Calculations on tetragonal CaMg₂Ag₂ (I4/mmm) (-1% (100) biaxial strain) with PET-OMat-S (machine-learned potential) (remark: without LO-TO splitting) yield a highest zone-center phonon frequency of 259 cm⁻¹.